Within DFT (r2SCAN), Al$_5$Ir (I4/mcm, #140) is found to have a magnetic moment of 0.00 μB per atom.